{"compound": "SnGe2S3", "space_group": "I4/mmm", "system": "on the lattice of SnGe2Se3", "method": "DFT-PBEsol", "lowest optical-branch frequency at the BZ center (negative for an imaginary mode) [1/cm]": -134.0}
{"compound": "Li₂Y", "space_group": "Fd-3m", "method": "DFT-PBE", "mean atomic volume [Å3/atom]": 24}
{"compound": "As₄BrClI₂Se₄", "system": "2D sheet", "method": "DFT-PBEsol", "remark": "doubtful: the k-points may have missed a band edge, or a crossing of bands", "electron effective mass [m0]": 0.42}
{"compound": "AgP₂V", "space_group": "R-3m", "method": "PET-OMat-S (machine-learned potential)", "mean atomic volume [Å3/atom]": 15}
{"compound": "CdHg₂O₆Zn₃", "space_group": "Cm", "system": "+3% biaxial strain in the (100) plane", "method": "RPBE+D3", "computed E_g [eV]": 0.0}
{"compound": "wolframite-type MnO₄W", "system": "no spin", "method": "PBE0", "remark": "doubtful: it includes the strain energy of another functional's geometry", "total energy relative to the ferromagnetically initialized calculation [meV per Mn atom]": 4266}
{"compound": "SiGe5N8", "space_group": "Pm", "system": "-1.5% biaxial strain in the (001) plane", "method": "HSE06@PBE", "computed E_g [eV]": 4.2}
{"compound": "AsBaCaLuO₆", "space_group": "P4/nmm", "method": "PBE+D3(BJ)", "remark": "doubtful: it includes the strain energy of another functional's geometry", "energy difference ΔE with respect to the F-43m ordered configuration [meV atom⁻¹]": -13.23}
{"compound": "alpha-Sn", "method": "GFN1-xTB (tight binding)", "Vickers hardness (empirical model) [GPa]": 2.569, "aggregate compressional wave velocity V_P [km s⁻¹]": 3.773, "transverse wave speed c_T in a polycrystalline solid [km s⁻¹]": 1.724, "Debye temperature (elastic) [K]": 177.8, "observed": "Debye temperature = 210 K (gray); Sn (I41/amd): Knoop hardness = 7.2 kgf/mm² (polycrystal, 25 g load), longitudinal speed of sound = 3.32 km/s (298 K), transverse speed of sound = 1594 m/s (293 K)"}
{"compound": "Li₂O₆OsV", "space_group": "R3", "system": "on the lattice of Li2NbOsO6", "method": "LAK", "DOS near E_F (about ±0.2 eV) [states/eV per atom]": 0.541}
{"compound": "Hg2AsI", "space_group": "R3m", "method": "RPBE", "remark": "doubtful: it relaxed to a cell whose proportions differ from the given one's by over 8%", "computed E_g [eV]": 0.0}
{"compound": "InAl2SbAs2", "space_group": "Imm2", "method": "PET-OMat-S (machine-learned potential)", "remark": "without LO-TO splitting", "maximum zone-center phonon frequency (no LO-TO splitting) [1/cm]": 341}
{"compound": "Li2TaNbO6", "space_group": "R-3", "system": "+1.5% biaxial strain in the (0001) plane", "method": "MACE-MPA-0 (machine-learned potential)", "energy relative to the unstrained structure [meV atom⁻¹]": 3.757, "average in-plane stress (tensile positive) [GPa]": 3.557}
{"compound": "KLaO₆Ti₂", "space_group": "P4/mmm", "system": "-2% biaxial strain in the (001) plane", "method": "PET-OMAD-S (machine-learned potential)", "mean atomic volume [Å3/atom]": 12}
{"compound": "CoFe₂Pt", "space_group": "Cmcm", "method": "DFT-r2SCAN", "magnetic moment per atom [μ_B/atom]": 2.0}
{"compound": "Sc2InGaO6", "space_group": "R3", "method": "DFT-PBE", "formation energy [eV/atom]": -2.6}
{"compound": "S₈Sn₃Zr", "system": "2D sheet, +1.5% uniaxial strain in its plane, at right angles to a shortest lattice vector", "method": "DFT-PBE", "unit cell dimension a [Å]": 3.674, "lattice constant b [Å]": 13.05, "mean distance to the closest neighbouring atom [Å]": 2.578, "thickness between the outermost atoms [Å]": 2.979, "min. Zr–1NN distance [Å]": 2.568, "distance from zirconium to the furthest atom in its first coordination sphere [Å]": 2.645}
{"compound": "Ge₂Sc₂Te₅", "space_group": "P-3m1", "system": "+2% uniaxial strain along [1-100]", "method": "optB86b-vdW", "remark": "doubtful", "electron effective mass [m0]": 0.48}
{"compound": "LaZn₂", "space_group": "P6/mmm", "system": "+2.25% shear strain between [1-100] and [0001]", "method": "DFT-PBEsol", "DOS near E_F (about ±0.2 eV) [states/eV per atom]": 0.823, "mean magnitude of the group velocity on the Fermi surface [10⁵ m/s]": 4.032, "energy relative to the unstrained structure [meV atom⁻¹]": 0.708, "shearing stress (τ) [GPa]": 0.508}
{"compound": "As₂Mg₄S", "space_group": "P-6m2", "method": "PET-OMat-S (machine-learned potential)", "lowest optical-branch frequency at the BZ center (negative for an imaginary mode) [1/cm]": 37.14}
{"compound": "KLiO₆Ta₂", "space_group": "R3", "system": "+2.4% biaxial strain in the (0001) plane, other dimensions held", "method": "DFT-PBE", "computed E_g (direct) [eV]": 2.819}
{"compound": "HfSSe", "system": "2D sheet", "method": "HSE03", "remark": "doubtful: the result may owe much to the strain of another method's geometry", "computed E_g (direct) [eV]": 1.278}
{"compound": "InAuPdSn", "space_group": "P3m1", "method": "PET-MAD-S 1.6 (machine-learned potential)", "G_Hill [GPa]": 23.57, "E_Hill [GPa]": 64.99, "elastic tensor component C11 [GPa]": 113.5, "elastic tensor component C12 [GPa]": 96.43, "elastic tensor component C13 [GPa]": 56.93, "elastic tensor component C33 [GPa]": 157.1}
{"compound": "HfN₃TiV", "space_group": "I4mm", "method": "AM05", "DOS near E_F (about ±0.2 eV) [states/eV per atom]": 0.516}
{"compound": "Al2NP", "space_group": "Amm2", "method": "r2SCAN+D3(BJ)", "formation energy [eV/atom]": -0.4}
{"compound": "CoAgZn2", "space_group": "P4/mmm", "method": "WC", "mean magnitude of the group velocity on the Fermi surface [10⁵ m/s]": 4.745}
{"compound": "COPbZr", "space_group": "P3m1", "method": "rev-vdW-DF2", "mean atomic volume [Å3/atom]": 19}
{"compound": "Mo", "space_group": "P6/mmm", "method": "DFT-PBEsol", "DOS near E_F (about ±0.2 eV) [states/eV per atom]": 1.300, "mean magnitude of the group velocity on the Fermi surface [10⁵ m/s]": 4.216}
{"compound": "Zr2SSe3", "system": "sheet, on the lattice of Mo2SSe3", "method": "DFT-PBE", "workfunction [eV]": 5.2}
{"compound": "CsCl-type CuZr", "system": "+3% biaxial strain in the (111) plane, other dimensions held", "method": "DFT-PBE", "mean magnitude of the group velocity on the Fermi surface [10⁵ m/s]": 2.920, "electron spin polarization in an energy window around E_F [%]": -11.05, "highest spin magnetic moment among all atomic sites [μB]": 0.228, "energy relative to the unstrained structure [meV atom⁻¹]": 22.64, "average in-plane stress (tensile positive) [GPa]": 6.830}
{"compound": "N₅TaV₄", "space_group": "R-3m", "system": "at 8 GPa", "method": "rSCAN", "DOS near E_F (about ±0.2 eV) [states/eV per atom]": 0.725}
{"compound": "Au₅Sr", "space_group": "P6/mmm", "method": "DFT-r2SCAN", "remark": "without LO-TO splitting", "maximum zone-center phonon frequency (no LO-TO splitting) [1/cm]": 174}